Calculated properties

SrCrO2 (P4/mmm, #123), at the lattice parameters of SrCuO2 | r²SCAN | mean density of states in a window of roughly ±0.2 eV centred on E_F 0.297 states/eV per atom | average v_F 1.692 10⁵ m/s | spin polarization near the Fermi level 74.45 % | largest single-site spin moment (m_max) 3.433 μ_B
Mn3Co2Pt3Ni4 (P2/m, #10), [100], [010] shear strain component = +3.38% | r²SCAN | mean density of states in a window of roughly ±0.4 eV centred on E_F 0.772 states/eV per atom | spin polarization near the Fermi level -43.07 % | largest single-site spin moment (m_max) 3.725 μ_B
Mn4NO (I4_1md, #109) | r²SCAN (remark: not the ground state; doubtful: it relaxed to a cell whose proportions differ from the given one's by over 8%) | mean density of states in a window of roughly ±0.4 eV centred on E_F 0.438 states/eV per atom | spin polarization near the Fermi level -4.76 % | largest single-site spin moment (m_max) 3.721 μ_B
In9GaPb2 (P4/mmm, #123), (010) in-plane biaxial strain of +1.5% | PET-OMat-S (machine-learned potential) | energy relative to the unstrained structure -0.383 meV atom⁻¹ | average in-plane normal stress (+ tensile, − compressive) -0.103 GPa